Computed values

| Crystal | Space group | Functional | Remark | Bi₂O₃–Sb₂O₃ mixing energy (P21/c endmembers as reference) [meV/atom] |
|---|---|---|---|---|
| Bi₃SbO₆ | Pc | DFT-r2SCAN | doubtful: it includes the strain energy of another functional's geometry | 4.326 |